Ag₂ZnSiS₂Te₂ (space group C2, monoclinic)
functional: sX-LDA
remark: doubtful: it includes the strain energy of another functional's geometry
energy relative to the Fmm2 ordering: -6.651 meV per atom

AgAuAl (space group Cmmm, orthorhombic)
functional: EAM (force field)
remark: doubtful: it relaxed to a cell whose proportions differ from the given one's by over 8%
energy relative to the Fmm2 ordering: -10.62 meV per atom

Cs₂SnBrCl₃I₂ (space group Amm2, orthorhombic)
functional: PBE0-1/3
remark: doubtful: it includes the strain energy of another functional's geometry
energy relative to the Fmm2 ordering: 5.104 meV per atom